- BaSr2Ru3O9 in P4/mmm: SevenNet-0 (machine-learned potential) formation energy per atom -1.76 eV per atom
- erbium niobate (ErNbO4) in I-4m2: PBEsol formation energy per atom -3.04 eV per atom
- Pb2RuLi in Fm-3m: SevenNet-l3i5 (machine-learned potential) formation energy per atom 0.06 eV per atom
- W3Ta in Ama2: r²SCAN formation energy per atom 0.05 eV per atom
- SnGe2SiO8 in P2/m: PBEsol formation energy per atom -1.97 eV per atom
- Mn2LiN2F2 in Cm: PBE (remark: not the ground state) formation energy per atom -1.21 eV per atom
- Nb3HfS8 in I-42m: PET-OMat-S (machine-learned potential) formation energy per atom -0.78 eV per atom
- ZrTi2PbO6 in R32: SevenNet-0 (machine-learned potential) formation energy per atom -2.54 eV per atom
- CdBaF2Cl2 in R-3m: PBEsol formation energy per atom -2.11 eV per atom
- ordered Sc0.625In0.375N in Pmm2: r²SCAN (remark: doubtful: it includes the strain energy of another functional's geometry) formation energy per atom -1.34 eV per atom
- TlInPt in F-43m: PBEsol formation energy per atom -0.24 eV per atom
- ordered Hf0.25Ti0.75N in Pm-3m: PBEsol formation energy per atom -1.86 eV per atom